| formula | system | theory | remark | result |
|---|---|---|---|---|
| one cobalt adatom on unsupported graphene with a 555–777 reconstructed divacancy | at the top of the penetration barrier | r2SCAN+rVV10 | - | distance from the sheet's mid-plane 0.07 Å; Bader charge of Co 0.68 e; shortest Co-C distance 1.70 Å; deformation energy of the sheet 5.95 eV |
| Mg (single atom) / pristine free-standing graphene | as adsorbed | r2SCAN+rVV10 | this method missed its lab check | distance from the sheet's mid-plane 3.64 Å |
| Cr adatom on freestanding h-BN (monolayer) with a four-atom pore, made by removing one N and its three neighbours, with each of the 6 rim atoms capped by a single H | as adsorbed | r2SCAN+rVV10 | this method missed its lab check | distance from the sheet's mid-plane 2.59 Å |
| one Ni atom on free-standing graphene with a divacancy whose 4 rim atoms are replaced by N and O in turn | where it lands | r2SCAN+rVV10 | this method missed its lab check | distance from the sheet's mid-plane 0.00 Å |
| single In adatom on suspended monolayer 1H (trigonal prismatic) MoS2 with one Mo site occupied by Nb | at the top of the penetration barrier | r2SCAN+rVV10 | - | distance from the sheet's mid-plane 1.26 Å; Bader charge of In 0.84 e; Hirshfeld moment of In 0.00 μB; net spin moment 0 μB; shortest In-S distance 2.25 Å; shortest In-Mo distance 2.52 Å |
| Li adatom on free-standing 1H-phase MoS2 monolayer under 2% biaxial tension with a top-face and a bottom-face S vacancy placed as close as possible | at the top of the penetration barrier | r2SCAN+rVV10 | the path crosses beside the opening | distance from the sheet's mid-plane 0.00 Å; Bader charge of Li 0.81 e; Hirshfeld moment of Li 0.00 μB; net spin moment 1 μB; shortest Li-Mo distance 2.21 Å; shortest Li-S distance 2.32 Å |
| single Cr atom on free-standing ML 1H-WS2 with one empty S column | as adsorbed | r2SCAN+rVV10 | this method missed its lab check | distance from the sheet's mid-plane 2.18 Å |
| single Ru atom on free-standing ML 1H-MoSe2 with a pair of nearest-neighbour vacant Se columns | most stable binding configuration | r2SCAN+rVV10 | - | distance from the sheet's mid-plane 1.35 Å; Bader charge of Ru -0.09 e; Hirshfeld moment of Ru 0.00 μB; net spin moment 0 μB; shortest Ru-Mo distance 2.28 Å; shortest Ru-Se distance 2.43 Å |
| lone molybdenum (Mo) atom on free-standing pristine monolayer 1H-WSe2, lattice stretched 2% in both in-plane directions | as adsorbed | r2SCAN+rVV10 | this method missed its lab check | distance from the sheet's mid-plane 3.65 Å |
| lone niobium adatom on suspended monolayer 1H-MoSe2 with a molybdenum monovacancy | as adsorbed | r2SCAN+rVV10 | this method missed its lab check | distance from the sheet's mid-plane 0.00 Å |
| one Sn atom on free-standing monolayer 1H-MoS2 with three empty S columns about one ring | at the transition state for passing through | r2SCAN+rVV10 | - | distance from the sheet's mid-plane 0.00 Å; Bader charge of Sn -0.52 e; Hirshfeld moment of Sn 0.03 μB; net spin moment 0 μB; shortest Sn-Mo distance 2.52 Å; deformation energy of the sheet 3.26 eV |
| one Ag atom on free-standing graphene with a divacancy whose 4 rim atoms each carry one H | where it lands | r2SCAN+rVV10 | this method missed its lab check | distance from the sheet's mid-plane 2.63 Å |
| one Y atom on free-standing graphene with a Stone-Wales defect | at the transition state for passing through | r2SCAN+rVV10 | the atom heals the defect | distance from the sheet's mid-plane 0.14 Å; Bader charge of Y 1.91 e; Hirshfeld moment of Y 0.01 μB; net spin moment 1 μB; shortest Y-C distance 2.14 Å; deformation energy of the sheet 9.56 eV |
| one Mo atom on free-standing graphene with a four-atom hole (one C and its three neighbours) | where it lands | r2SCAN+rVV10 | this method missed its lab check | distance from the sheet's mid-plane 0.01 Å |
| one Al atom on free-standing pristine monolayer 1H-WSe2, at 4% biaxial tension | where it lands | r2SCAN+rVV10 | this method missed its lab check | distance from the sheet's mid-plane 3.37 Å |
| one Mn atom on suspended graphene with a C mono-vacancy under 2% tensile biaxial strain | at the top of the penetration barrier | r2SCAN+rVV10 | - | distance from the sheet's mid-plane 0.00 Å; Bader charge of Mn 1.08 e; Hirshfeld moment of Mn 2.68 μB; net spin moment 3 μB; shortest Mn-C distance 1.73 Å; deformation energy of the sheet 0.85 eV |
| lone nickel adatom on suspended monolayer 1H-MoS2 with a molybdenum monovacancy | at the top of the penetration barrier | r2SCAN+rVV10 | - | distance from the sheet's mid-plane 0.00 Å; Bader charge of Ni 0.59 e; Hirshfeld moment of Ni 0.00 μB; net spin moment 0 μB; shortest Ni-S distance 2.21 Å; shortest Ni-Mo distance 2.75 Å |
| single Fe atom on unsupported monolayer hexagonal BN with a six-atom ring hole passivated by 6 H, one per rim atom | as adsorbed | r2SCAN+rVV10 | this method missed its lab check | distance from the sheet's mid-plane 1.50 Å |
| Al single atom on freestanding graphene with a V6 hole (one C6 ring removed) edged by 6 substitutional O atoms | as adsorbed | r2SCAN+rVV10 | this method missed its lab check | distance from the sheet's mid-plane 0.02 Å |
| Nb (single atom) / pristine free-standing graphene | at the top of the penetration barrier | r2SCAN+rVV10 | - | distance from the sheet's mid-plane 0.54 Å; Bader charge of Nb 1.73 e; shortest Nb-C distance 1.96 Å; deformation energy of the sheet 13.46 eV |
| one Au atom on free-standing monolayer 1H-MoS2 with O in place of both S atoms of one column | at the transition state for passing through | r2SCAN+rVV10 | - | distance from the sheet's mid-plane 0.00 Å; Bader charge of Au -0.18 e; Hirshfeld moment of Au 0.07 μB; net spin moment 1 μB; shortest Au-S distance 2.35 Å; shortest Au-Mo distance 2.43 Å |
| one K atom on free-standing monolayer 1H-WS2 with two neighbouring empty S columns | at the transition state for passing through | r2SCAN+rVV10 | - | distance from the sheet's mid-plane 0.00 Å; Bader charge of K 0.68 e; Hirshfeld moment of K 0.01 μB; net spin moment 1 μB; shortest K-W distance 2.66 Å; shortest K-S distance 3.08 Å |
| one Pb atom on free-standing graphene with a single C vacancy | at the transition state for passing through | r2SCAN+rVV10 | - | distance from the sheet's mid-plane 0.07 Å; Bader charge of Pb 1.31 e; Hirshfeld moment of Pb 0.00 μB; net spin moment 0 μB; shortest Pb-C distance 1.94 Å; deformation energy of the sheet 4.26 eV |
| Ca single atom on freestanding graphene with a V6 hole (one C6 ring removed) edged by 6 substitutional N atoms | as adsorbed | r2SCAN+rVV10 | this method missed its lab check | distance from the sheet's mid-plane 0.00 Å |